| formula | theory | segregation energy normalised per defect [eV] |
|---|---|---|
| Σ = 7 (123) boundary in Mo with O inserted into interstice 1 | r²SCAN (VASP, on a learned potential's structure, cutoff ev: 450, mesh ang: 32, semicore: True) | -2.65 |